Calculated properties

With HSE12s, we obtain for Ge substituting for Si in YRe4Si2 (P42/mnm) (1 in 8) a density of states within about 0.4 eV of the Fermi level of 0.364 states/eV per atom.

With DFT (r2SCAN), we obtain for a neutral Ge vacancy in Heusler LiNi2Ge (Fm-3m) (32-atom cell) a density of states within about 0.4 eV of the Fermi level of 0.565 states/eV per atom.